DFT results

With r²SCAN, we obtain for tetragonal Ba2CuO2I2 [I4/mmm] a ΔEf of -1.92 eV per atom.